formula	symmetry	system	theory	result
TiMo7N8	P-6m2	Sb substituting for Mo (site 3 of 4), 4.76% Sb	HSE	N(E) within ~0.4 eV of EF 0.299 states/eV per atom
AlGaCu4TiSc	P4/mmm	Zn on the Cu site (ZnCu), on 1 of 16 sublattice sites	GGA-PBEsol	N(E) within ~0.4 eV of EF 0.319 states/eV per atom
Pd3CoSe6	R-3	Sn on the Pd site (SnPd) (8-fold site), on 1 of 12 sublattice sites	GGA-PBEsol	N(E) within ~0.4 eV of EF 0.558 states/eV per atom
Zr12HfMg3	P4/mmm	-	GGA-PBEsol	N(E) within ~0.4 eV of EF 1.092 states/eV per atom
Co7RuSi8	R3	neutral Si vacancy (VSi) (site 4 of 4), simulation box of 32 atoms	GGA-PBEsol	N(E) within ~0.4 eV of EF 0.698 states/eV per atom; spin polarisation near the Fermi level -11.83 %; total magnetization of the cell 2.496 μ_B; maximum atom-resolved spin moment 0.295 μ_B
WV3TiTa	R3m	-	HSE12s	N(E) within ~0.4 eV of EF 1.131 states/eV per atom; Ta2V3W–Ti2V3W mixing energy (R-3m endmembers as reference) 3.094 meV atom⁻¹
GaMnTiC	P-6m2	-	HSE	N(E) within ~0.4 eV of EF 0.411 states/eV per atom; spin polarisation near the Fermi level 38.15 %; maximum atom-resolved spin moment 3.030 μ_B
W4TaGe2Si8	I4/mmm	Ga on the Ge site (GaGe), doped with 25% gallium	r2SCAN+rVV10+SOC	N(E) within ~0.4 eV of EF 0.178 states/eV per atom
Ta2LaKO6	Fm-3m	-	LDA	N(E) within ~0.4 eV of EF 0.305 states/eV per atom
Cu4Rh	I4/m	-	AM05	N(E) within ~0.4 eV of EF 0.649 states/eV per atom
Mo2C	P-31m	P substituting for C (site 2 of 2), 1 in 9	HSE	N(E) within ~0.4 eV of EF 0.511 states/eV per atom
MnAg2SbSe4	Pmn21	Bi on the Se site (BiSe) (site 1 of 3), doped with 6.25% bismuth	LDA	N(E) within ~0.4 eV of EF 0.332 states/eV per atom; spin polarisation near the Fermi level 47.82 %; total magnetization of the cell 15.35 μ_B; maximum atom-resolved spin moment 4.079 μ_B